Computed values

formula	symmetry	system	method	remark	result
AuCu<sub>2</sub>Ag	P4/mmm, tetragonal	-	PBEsol	-	volume 14.1 Å³/atom
MnPt<sub>2</sub>Co	I4/mmm, tetragonal	-	r²SCAN-L	not the ground state	density of states within about 0.2 eV of the Fermi level 0.844 states/eV per atom; mean Fermi velocity 3.382 10⁵ m/s; spin polarisation near the Fermi level 5.56 %; largest spin moment on one atom 3.569 μB
Zr<sub>6</sub>FeCd<sub>5</sub>	Immm, orthorhombic	P = 6 GPa	HSE06	-	theoretical band gap 0.00 eV
AlGa<sub>2</sub>N<sub>3</sub>	Cmc2<sub>1</sub>, orthorhombic	uniaxially strained by -3% along [001]	PET-OMAD-S (machine-learned potential)	-	volume 10.9 Å³/atom
MgLa4Ag2Zn	R-3m	+1% uniaxial strain along [0001], other dimensions held	HSE06	-	theoretical band gap 0.00 eV
AgNaIn<sub>2</sub>Se<sub>4</sub>	I-42m, tetragonal	-	SCAN	-	mean electron mass 0.13 m_e
Al<sub>2</sub>SSe<sub>2</sub>	Cc, monoclinic	+1% strain along [001], no Poisson relaxation	HSE06	-	theoretical smallest direct gap 3.680 eV; hole mass (harmonic mean over directions) 1.626 m_e; energy relative to the unstrained cell 0.580 meV/atom; uniaxial stress, positive in tension 0.814 GPa
Si8C2SnGe5	Fmm2	-	SOGGA11	-	theoretical band gap 0.00 eV